rhombohedral Mg4As2O (space group R-3), (11-20) slab / r2SCAN+rVV10 / E_surf 0.84 J/m2
orthorhombic W3TaB4 (space group Imm2), (114) slab / r2SCAN / E_surf 3.04 J/m2